Computed values

amorphous 3:2:1 indium-gallium-zinc oxide, O atom (bonded to 1 In, 1 Ga and 1 Zn; 1.93 Å from the defect) at interstitial H (charge -1; as a hydroxyl; nearest metals Zn at 2.3 Å, In at 2.5 Å, Ga at 2.6 Å, In at 2.8 Å and In at 3.4 Å); HSE06 on r2SCAN geometries (remark: such values missed their lab check; a learned potential made the glass; it may ionize in a larger cell; metals trap two of the electrons, and in HSE06 such forms are almost never as stable as charge +1); ¹⁷O NMR quadrupolar coupling parameter C_Q: 4.77 MHz
amorphous 2:1:1 indium-gallium-zinc oxide, O atom (bonded to 3 In and 1 Zn at 1.93 to 2.51 Å), pristine structure from quench run 1; r2SCAN (remark: such values missed their lab check; a learned potential made the glass); ¹⁷O NMR quadrupolar coupling parameter C_Q: -3.45 MHz; electric-field-gradient (EFG) asymmetry η: 0.53
InGaZnO₄ quenched into the amorphous state at 3 K ps⁻¹, O atom (bonded to 2 In and 2 Zn; 3.24 Å from the defect) at interstitial H (charge +1; as a hydroxyl; nearest metals Zn at 2.3 Å, Ga at 2.4 Å, In at 2.5 Å, In at 2.8 Å and Zn at 3.0 Å); HSE06 on r2SCAN geometries (remark: such values missed their lab check; a learned potential made the glass; includes a lasting rearrangement of the glass; the sign means little, as η is near 1); ¹⁷O NMR quadrupolar coupling parameter C_Q: -2.14 MHz
amorphous In-Ga oxide (In:Ga = 3:1), O atom (bonded to 3 In and 1 Ga; 3.57 Å from the defect) at interstitial H (charge +1; as a hydroxyl; nearest metals In at 2.6 Å, In at 2.7 Å, In at 2.8 Å, Ga at 2.9 Å and In at 3.5 Å); HSE06 on r2SCAN geometries (remark: such values missed their lab check; a learned potential made the glass; the sign means little, as η is near 1); ¹⁷O NMR quadrupolar coupling parameter C_Q: 2.34 MHz
amorphous 10:1:1 indium-gallium-zinc oxide, O atom (bonded to 3 In and 1 Ga; 3.23 Å from the defect) at an O vacancy (charge 0; the missing O was bonded to 3 In; nearest metals In at 1.8 Å, In at 1.8 Å, In at 3.0 Å, In at 3.2 Å and In at 3.5 Å); HSE06 on r2SCAN geometries (remark: such values missed their lab check; a learned potential made the glass); ¹⁷O NMR quadrupolar coupling parameter C_Q: -2.44 MHz
amorphous 1:1:4 indium-gallium-zinc oxide, O atom (bonded to 4 Zn; 2.90 Å from the defect) at an O vacancy holding one H (charge -1; as H on metal; the missing O was bonded to 4 Zn; nearest metals Zn at 1.9 Å, Zn at 2.1 Å, Zn at 2.1 Å, Zn at 2.8 Å and Zn at 3.0 Å); LAK on r2SCAN geometries (remark: such values missed their lab check; a learned potential made the glass; it may ionize in a larger cell; metals trap two of the electrons, and in HSE06 such forms are almost never as stable as charge +1); ¹⁷O NMR quadrupolar coupling parameter C_Q: 0.68 MHz
amorphous In-Ga-Zn oxide (In:Ga:Zn = 2:1:2), O atom (bonded to 3 In and 1 Zn; 2.75 Å from the defect) at an O vacancy (charge 0; the missing O was bonded to 1 In, 1 Ga and 1 Zn; nearest metals Ga at 1.6 Å, Zn at 1.6 Å, In at 2.0 Å, In at 3.5 Å and Ga at 3.6 Å); HSE06 on r2SCAN geometries (remark: such values missed their lab check; a learned potential made the glass); ¹⁷O NMR quadrupolar coupling parameter C_Q: 2.17 MHz
amorphous In2O3, O atom (bonded to 4 In at 2.15 to 2.39 Å), defect-free, quenched sample 4; r2SCAN with semicore states (remark: such values missed their lab check; a learned potential made the glass); ¹⁷O NMR quadrupolar coupling parameter C_Q: 3.27 MHz
amorphous 2:2:1 indium-gallium-zinc oxide, O atom (bonded to 1 In, 2 Ga and 1 Zn at 1.88 to 2.30 Å), pristine structure from quench run 6; r2SCAN with semicore states (remark: such values missed their lab check; a learned potential made the glass); ¹⁷O NMR quadrupolar coupling parameter C_Q: 4.62 MHz
glassy Ga₂O₃, O atom (neighbours Ga at 1.78 Å (which has 4 O), Ga at 1.81 Å (4 O); 3.04 Å from the defect) at an O vacancy holding one H (charge -1; as H on metal; the missing O was bonded to 3 Ga; nearest metals Ga at 1.1 Å, Ga at 1.6 Å, Ga at 2.5 Å, Ga at 3.1 Å and Ga at 3.4 Å); r2SCAN (remark: such values missed their lab check; a learned potential made the glass; metals trap two of the electrons, and in HSE06 such forms are almost never as stable as charge +1; the sign means little, as η is near 1); ¹⁷O NMR quadrupolar coupling parameter C_Q: 5.29 MHz; electric-field-gradient (EFG) asymmetry η: 0.94
amorphous 1:2:1 indium-gallium-zinc oxide, O atom (bonded to 1 In, 1 Ga and 1 Zn; to 1 In, 1 Ga and 2 Zn without the defect; 3.39 Å from the defect) at interstitial H (charge +1; as a hydroxyl; nearest metals Zn at 2.4 Å, In at 2.6 Å, In at 2.6 Å, Ga at 2.9 Å and Ga at 3.0 Å); r2SCAN (remark: such values missed their lab check; a learned potential made the glass); ¹⁷O NMR quadrupolar coupling parameter C_Q: 5.25 MHz; electric-field-gradient (EFG) asymmetry η: 0.05
amorphous 1:1:2 indium-gallium-zinc oxide, O atom (bonded to 1 In, 1 Ga and 1 Zn; 3.86 Å from the defect) at an O vacancy holding one H (charge +1; as H on metal; the missing O was bonded to 1 In, 1 Ga and 1 Zn; nearest metals Ga at 1.6 Å, In at 2.1 Å, Zn at 2.4 Å, Zn at 3.2 Å and Zn at 3.3 Å); HSE06 on r2SCAN geometries (remark: such values missed their lab check; a learned potential made the glass); ¹⁷O NMR quadrupolar coupling parameter C_Q: 4.43 MHz
amorphous 1:3:2 indium-gallium-zinc oxide, O atom (bonded to 1 In, 1 Ga and 1 Zn; 2.70 Å from the defect) at interstitial H (charge -1; as H on metal; nearest metals Zn at 1.7 Å, Zn at 1.7 Å, Zn at 2.4 Å, Zn at 3.1 Å and In at 3.1 Å); LAK on r2SCAN geometries (remark: such values missed their lab check; a learned potential made the glass; usually not the lowest form at this charge); ¹⁷O NMR quadrupolar coupling parameter C_Q: 4.04 MHz
amorphous In-Zn oxide (In:Zn = 1:1), O atom (neighbours In at 2.07 Å (which has 5 O), Zn at 2.12 Å (4 O), In at 2.21 Å (6 O), In at 2.55 Å (5 O); 2.93 Å from the defect) at an O vacancy (charge +2; the missing O was bonded to 3 In; nearest metals In at 1.9 Å, In at 2.1 Å, In at 2.6 Å, Zn at 2.9 Å and Zn at 3.3 Å); HSE06 on r2SCAN geometries (remark: such values missed their lab check; a learned potential made the glass); ¹⁷O NMR quadrupolar coupling parameter C_Q: -2.80 MHz; electric-field-gradient (EFG) asymmetry η: 0.71
amorphous 1:3:6 indium-gallium-zinc oxide, O atom (bonded to 4 Zn; 3.65 Å from the defect) at an O vacancy holding one H (charge -1; as H on metal; the missing O was bonded to 1 Ga and 3 Zn; nearest metals Ga at 1.8 Å, Zn at 1.9 Å, Zn at 2.2 Å, Zn at 2.6 Å and Zn at 3.3 Å); HSE06 on r2SCAN geometries (remark: such values missed their lab check; a learned potential made the glass; metals trap two of the electrons, and in HSE06 such forms are almost never as stable as charge +1); ¹⁷O NMR quadrupolar coupling parameter C_Q: 2.56 MHz
a-InZnO (In:Zn = 2:1), O atom (bonded to 2 In and 2 Zn; 3.36 Å from the defect) at an O vacancy holding one H (charge +1; as H on metal; the missing O was bonded to 3 In and 1 Zn; nearest metals Zn at 1.8 Å, In at 2.1 Å, In at 2.3 Å, In at 2.6 Å and In at 3.4 Å); LAK on r2SCAN geometries (remark: such values missed their lab check; a learned potential made the glass); ¹⁷O NMR quadrupolar coupling parameter C_Q: 2.11 MHz
a-InGaO (In:Ga = 1:1), O atom (bonded to 3 In and 1 Ga at 1.86 to 2.59 Å), pristine structure from quench run 2; HSE06 on r2SCAN geometries (remark: such values missed their lab check; a learned potential made the glass); ¹⁷O NMR quadrupolar coupling parameter C_Q: 3.37 MHz
amorphous Ga-Zn oxide (Ga:Zn = 1:5), O atom (bonded to 4 Zn at 1.94 to 2.06 Å), defect-free, quenched sample 1; r2SCAN with semicore states (remark: such values missed their lab check; a learned potential made the glass); ¹⁷O NMR quadrupolar coupling parameter C_Q: -2.74 MHz
amorphous 5:1:6 indium-gallium-zinc oxide, O atom (bonded to 2 In, 1 Ga and 1 Zn at 1.95 to 2.21 Å), pristine structure from quench run 4; r2SCAN with semicore states (remark: such values missed their lab check; a learned potential made the glass); ¹⁷O NMR quadrupolar coupling parameter C_Q: 0.88 MHz
amorphous In-Zn oxide (In:Zn = 5:1), O atom (neighbours In at 2.02 Å (which has 5 O), In at 2.09 Å (5 O), In at 2.10 Å (3 O); 2.88 Å from the defect) at an O vacancy (charge 0; the missing O was bonded to 1 In and 2 Zn; nearest metals In at 1.7 Å, Zn at 1.7 Å, Zn at 2.6 Å, In at 3.5 Å and In at 3.6 Å); HSE06 on r2SCAN geometries (remark: such values missed their lab check; a learned potential made the glass); ¹⁷O NMR quadrupolar coupling parameter C_Q: 5.80 MHz; electric-field-gradient (EFG) asymmetry η: 0.38
amorphous 3:1:1 indium-gallium-zinc oxide, O atom (bonded to 4 In; to 3 In without the defect; 2.57 Å from the defect) at interstitial H (charge -1; as H on metal; nearest metals In at 1.8 Å, Ga at 1.8 Å, In at 3.1 Å, Ga at 3.1 Å and In at 3.4 Å); LAK on r2SCAN geometries (remark: such values missed their lab check; a learned potential made the glass; usually not the lowest form at this charge); ¹⁷O NMR quadrupolar coupling parameter C_Q: 3.83 MHz
amorphous 4:1:1 indium-gallium-zinc oxide, O atom (bonded to 1 In, 1 Ga and 1 Zn; 3.00 Å from the defect) at interstitial H (charge -1; as H on metal; nearest metals Zn at 1.7 Å, Ga at 1.7 Å, Zn at 2.3 Å, Zn at 2.7 Å and Ga at 3.1 Å); r2SCAN (remark: such values missed their lab check; a learned potential made the glass; usually not the lowest form at this charge); ¹⁷O NMR quadrupolar coupling parameter C_Q: 4.87 MHz; electric-field-gradient (EFG) asymmetry η: 0.63
amorphous 5:1:3 indium-gallium-zinc oxide, O atom (bonded to 2 In, 1 Ga and 1 Zn at 2.03 to 2.18 Å), pristine structure from quench run 3; HSE06 on r2SCAN geometries (remark: such values missed their lab check; a learned potential made the glass); ¹⁷O NMR quadrupolar coupling parameter C_Q: -2.61 MHz
amorphous In-Zn oxide (In:Zn = 1:3), O atom (bonded to 1 In and 3 Zn; 1.91 Å from the defect) at interstitial H (charge -1; as a hydroxyl; nearest metals Zn at 2.4 Å, Zn at 2.5 Å, Zn at 2.6 Å, Zn at 2.6 Å and Zn at 2.7 Å); LAK on r2SCAN geometries (remark: such values missed their lab check; a learned potential made the glass; it may ionize in a larger cell; metals trap two of the electrons, and in HSE06 such forms are almost never as stable as charge +1); ¹⁷O NMR quadrupolar coupling parameter C_Q: 1.86 MHz